Na2MnSn3O8 [R3m, rhombohedral] was studied in hybrid DFT (HSE06), where its cell volume per atom equals 14 Å3/atom.
the Ruddlesden-Popper Sr3Mo2O7 (101) surface [I4/mmm, tetragonal] was studied in DFT (r2SCAN), where its surface formation energy equals 1.2 J/m².